Crystal	Symmetry	Case	Functional	IP [eV]
PbSnSSe	R3m	(11-20) surface, 6.4 Å film	PBE0@PBE	4.99